DFT results

* Ti₂Pt₉Ge in P4/mmm, nickel incorporated on the platinum sublattice (site 1 of 4), 1 in 18: r2SCAN+rVV10 substitution energy 0.11 eV